{"compound": "bare W(110)", "system": "reaction Mo(cht)(CO)3 → C10H7MoO3* + H* (by C-H scission; Mo(cht)(CO)3 = tricarbonyl(cycloheptatriene)molybdenum) at a full inhibitor layer of pyridine (bound by pyridine → C5H4N* + ½ H2; 4.7 per nm²), 1.48 nm² cell", "method": "optB88-vdW//r²SCAN+rVV10", "remark": "not checked against measurements; a product has no bond to the surface, and might desorb; the inhibitors move aside, over an unknown barrier; the reference layer relaxed to a lower form", "reaction energy from the separated reactants to the adsorbed products [eV]": -0.04}
{"compound": "Cu(111) (clean surface)", "system": "bis(cyclopentadienyl)dimethylhafnium adsorbed on a full inhibitor layer of aniline (bound by aniline → C6H6N* + ½ H2; 5.4 per nm²), less one molecule per cell,, supercell area 1.48 nm², p_gas = 10 Pa", "method": "transition-state theory on optB88-vdW//r²SCAN+rVV10", "remark": "not checked against measurements; with estimated vibrations", "lg θ_eq for molecular adsorption at 250 °C, with no reactions considered": -7.5}
{"compound": "clean TiN(100)", "system": "reaction Y(MeCp)3 → C18H20Y* + H* (by C-H scission, on the surface's metal atoms; Y(MeCp)3 = tris(methylcyclopentadienyl)yttrium) at a full inhibitor layer of butanethiol (bound by BuSH → C4H9S* + ½ H2; 5.6 per nm²), A = 1.78 nm² per cell", "method": "rev-vdW-DF2//r²SCAN+rVV10", "remark": "not checked against measurements; from a constrained structure, not a true saddle; its electronic state is in doubt; the inhibitors move aside, over an unknown barrier; the reference layer relaxed to a lower form", "E_TS − E_IS, with the adsorbed state as initial state (IS) [eV]": 5.64}
{"compound": "Ta(110) (clean surface)", "system": "full inhibitor layer of butanethiol (bound by BuSH → C4H9S* + ½ H2), surface cell area 1.23 nm², 5.7 molecules nm⁻²", "method": "r²SCAN+rVV10", "remark": "this method missed its lab check on layers' densities and losses", "mean reaction energy per molecule [eV]": -3.02}
{"compound": "Ru(0001), with a quarter layer of O in hcp hollows (2×2)", "system": "bis(ethylcyclopentadienyl)ruthenium adsorbed on a full inhibitor layer of butanethiol (bound by BuSH → C4H9S* + ½ H2; 5.7 per nm²), less one molecule per cell,, 1.76 nm² cell", "method": "r²SCAN+rVV10", "remark": "the reference layer relaxed to a lower form", "closest H···H contact between the adsorbed molecule and the inhibitor layer [Å]": 2.19, "precursor Ru height above the top non-hydrogen atom of the undisturbed layer [Å]": 2.6, "Bader net charge of the adsorbate [e]": 0.00}
{"compound": "methylated amorphous SiO2 (a model of SiOCH), with 2.8 Si-CH3 and 1.4 OH per nm², carrying the product of O-H* + Mo(PhEt)2 → O-Mo(PhEt)(PhEt·H)*", "system": "reaction Mo(PhEt)(PhEt·H)* + H2 → MoH(PhEt)(PhEt·H)* + H* (with that H on an atom that held the fragment), 1.45 nm² cell, gas at 10 Pa", "method": "transition-state theory on HSE06-D3(BJ)//r²SCAN+rVV10", "remark": "not checked against measurements; a by-product's leaving isn't counted; a lower path may exist; a product has no bond to the surface, and might desorb; one patch of a glass that a learned potential made; other bonds change too; the precursor's own reaction is doubtful; the product can fall back, so it assumes a further step that takes 1 s; the slab may have a lower form; with estimated vibrations", "log10 of the net turnover frequency in s⁻¹ at 150 °C, neglecting competing reactions": -10.3, "log10 of the net turnover frequency in s⁻¹ at 250 °C, neglecting competing reactions": -8.9, "log10 of the net turnover frequency in s⁻¹ at 350 °C, neglecting competing reactions": -9.3, "log10 of the net turnover frequency in s⁻¹ at 450 °C, neglecting competing reactions": -9.7}
{"compound": "amorphous HfO2 with 6.7×10¹⁴ OH/cm²", "system": "reaction O-H* + Hf(NMe2)4 → O-Hf(NMe2)3* + HNMe2 (Hf(NMe2)4 = tetrakis(dimethylamido)hafnium) at a full inhibitor layer of phenylphosphonic acid (bound by PhPO3H2 + OH* → PC6H5O3* + H* + H2O; 3.3 per nm²), supercell area 1.19 nm², p_gas = 10 Pa", "method": "transition-state theory on rev-vdW-DF2//r²SCAN+rVV10", "remark": "not checked against measurements; a lower path may exist; one patch of a glass that a learned potential made; with estimated vibrations", "log10 k_fwd (k_fwd in s⁻¹, adsorbed reactant) at 250 °C": -16.0}
{"compound": "amorphous Si3N4 with 4.3 NH2 and 4.3 NH per nm²", "system": "reaction [C8H17O3P]H* + HfCp(NMe2)3 → [C8H17O3P]Hf(C5H5)(NMe2)2* + HNMe2 (HfCp(NMe2)3 = (cyclopentadienyl)tris(dimethylamido)hafnium) at a full inhibitor layer of octylphosphonic acid (bound by OctPO3H2 + NH2* → PC8H18O3* + NH3; 4.3 per nm²), 1.16 nm² cell, gas at 10 Pa", "method": "transition-state theory on r²SCAN+rVV10", "remark": "not checked against measurements; from a constrained structure, not a true saddle; its edge-sharing tetrahedra may be unusually reactive; one patch of a glass that a learned potential made; the slab has a lower form; with estimated vibrations", "Arrhenius activation energy of the reaction from the adsorbed state at 250 °C [eV]": 5.35, "log10 of the frequency factor for reaction of the adsorbed molecule in s⁻¹ at 250 °C": 11.0, "log10 k_fwd (k_fwd in s⁻¹, adsorbed reactant) at 250 °C": -40.6, "log10 of the reaction probability per surface collision at 250 °C": -55.0}
{"compound": "Mo(110) (clean surface)", "system": "reaction [O]* + MoOF4 → F* + [O]MoOF3* at a full inhibitor layer of acetic acid (bound by AcOH → C2H3O* + O* + ½ H2; 3.9 per nm²), supercell area 1.54 nm², p_gas = 10 Pa", "method": "transition-state theory on optB88-vdW//r²SCAN+rVV10", "remark": "not checked against measurements; with estimated vibrations", "log₁₀ of the forward reaction rate per surface site (s⁻¹) at 400 °C, back reaction ignored": 4.2}
{"compound": "OH-terminated a-MoO3 (4.1 OH/nm²) as a model for molybdenum native oxide", "system": "HfCl4 adsorbed on a full inhibitor layer of ethanol (bound by EtOH + OH* → C2H5O* + H2O; 3.4 per nm²), less one molecule per cell,, A = 1.46 nm² per cell", "method": "ωB97M-V//r²SCAN+rVV10", "remark": "not checked against measurements; one patch of a glass that a learned potential made", "adsorption energy for molecular (undissociated) adsorption, negative if favourable [eV]": -1.37}
{"compound": "Co(0001) (clean surface)", "system": "reaction [C6H17N2Si]* + Ru(EtCp)2 → EtCp* + [C6H17N2Si]Ru(EtCp)* (Ru(EtCp)2 = bis(ethylcyclopentadienyl)ruthenium) at a full inhibitor layer of bis(dimethylamino)dimethylsilane (bound by SiMe2(NMe2)2 → SiC6H17N2* + ½ H2; 0.7 per nm²), supercell area 1.47 nm², p_gas = 10 Pa", "method": "transition-state theory on r²SCAN+rVV10", "remark": "not checked against measurements; from a constrained structure, not a true saddle; with estimated vibrations", "log10 k_fwd (k_fwd in s⁻¹, adsorbed reactant) at 250 °C": -9.1}
{"compound": "OH-terminated wurtzite ZnO(0001) with a bridging hydroxyl density of 5.6 nm⁻²", "system": "tetrakis(dimethylamido)hafnium adsorbed on a full inhibitor layer of butanethiol (bound by BuSH + OH* → C4H9S* + H2O; 5.5 per nm²), supercell area 1.44 nm², p_gas = 10 Pa", "method": "transition-state theory on HSE06-D3(BJ)//r²SCAN+rVV10", "remark": "not checked against measurements; the polar slab has an unscreened field; with estimated vibrations", "lg θ_eq for molecular adsorption at 250 °C, with no reactions considered": -10.7}